Q: What does r²SCAN give for vacancy-mediated migration of magnesium in ZrC (space group Fm-3m, no. 225) (on Zr's site, paired with a vacancy of Zr) (remark: not checked against measurements; a lower path may be missing; activation energies built on it missed their lab check)?
A: The migration energy for three-dimensional diffusion is 5.53 eV and the peak energy of the highest impurity–vacancy exchange step, measured from the most strongly bound impurity–vacancy pair is 3.42 eV.

Task: estimate the RPBE//rev-vdW-DF2 result for the reaction Rh(acac)(CO)2* + O* → Rh(acac)(CO)* + CO2* on Rh(211) precovered with 7.9 O per nm² (1.78 nm² cell, acac: acetylacetonate) (remark: the surface itself rearranges; the layer rearranges into a higher form than its reference, and a lower one may exist; the barrier may be too high, as the path starts above the reactants' lowest state; the barrier may be too low, as DFT didn't follow the whole path; DFT didn't follow the whole path).
Answer: reaction barrier referenced to the separately adsorbed reactants 3.30 eV

Q: What does r²SCAN give for Os migration by the vacancy mechanism in TaC (space group Fm-3m) (on C's site, paired with a vacancy of C)?
A: The net Bader charge of the Os atom in the transition state is -1.22 e, the μ(Os) at the transition state is 0 μ_B, the V_rel (saddle point) is 19.0 Å3, the nearest osmium-carbon distance at the transition state is 2.01 Å and the nearest osmium-tantalum distance at the transition state is 2.41 Å.

Q: What does harmonic transition-state theory on rev-vdW-DF2 give for W(CH3)6* → W(CH2)(CH3)5* + H* on the Si-terminated tetragonal WSi2(112) surface with 3.2 N(CH3)2/nm² preadsorbed (1.24 nm² cell) (remark: this method missed its lab check on clean surfaces' barriers; may be too fast, as any rise to the separated fragments isn't counted)?
A: The log10 of the forward rate constant in s⁻¹ at 200 °C is -0.2, the log10 of the forward rate constant in s⁻¹ at 300 °C is 2.1, the log10 of the forward rate constant in s⁻¹ at 400 °C is 3.7 and the log10(reaction probability per collision from the gas) at 300 °C, site blocking by the layer ignored is -9.9.

Q: What does G0W0@ωB97X-D3(BJ)//ωB97X-D3(BJ) give for gaseous RuOBr (name: bromooxoruthenium) (remark: not checked against measurements; a ground state's spin is unsure)?
A: The electron binding energy of occupied level 13, numbered downward from the highest with degenerate levels taken together is 13.3 eV, the electron binding energy of occupied level 14, numbered downward from the highest with degenerate levels taken together is 14.0 eV, the electron binding energy of occupied level 15, numbered downward from the highest with degenerate levels taken together is 14.8 eV, the electron binding energy of occupied level 16, numbered downward from the highest with degenerate levels taken together is 15.1 eV, the electron binding energy of occupied level 17, numbered downward from the highest with degenerate levels taken together is 23.6 eV and the electron binding energy of occupied level 18, numbered downward from the highest with degenerate levels taken together is 28.0 eV.

Task: estimate the r2SCAN with semicore states result for an O atom (bonded to 2 Ga and 1 Zn at 1.83 to 1.95 Å) in amorphous In-Ga-Zn oxide (In:Ga:Zn = 1:3:6) (defect-free, quenched sample 5) (remark: such values missed their lab check; a learned potential made the glass).
Answer: C_Q(¹⁷O) 5.12 MHz

Q: What does r2SCAN+rVV10//rev-vdW-DF2 give for the reaction SiH3N(CH3)2* → SiH2N(CH3)2* + H* on Si-terminated NbSi2(10-12) precovered with 7.8 CH3 per nm² (1.53 nm² cell) (remark: the same calculation in rev-vdW-DF2 missed its lab check on clean surfaces' barriers; the surface itself rearranges; may include a further rebuilding of the surface; getting through the layer probably has a higher barrier)?
A: The Ea from the adsorbed reactant is 0.50 eV and the transition-state energy referenced to the vapour-phase reactant is 0.12 eV.

Q: What does r2SCAN+rVV10 give for the reaction W-O + H2S → W-SH + H-O of one molecule with one W-O bond in WO3 with an amorphous structure (at one 1.93 Å bond picked as typical, with the attacked W bonded to 6 O, and the leaving O to 2 W at an angle of 109° to the bond) (remark: not checked against measurements; a learned potential made the glass; its cells are open ones, with large voids; the search is unsure in glasses with a metal)?
A: The energy of the pre-reaction complex relative to the gas-phase molecule and the bare glass is -0.50 eV.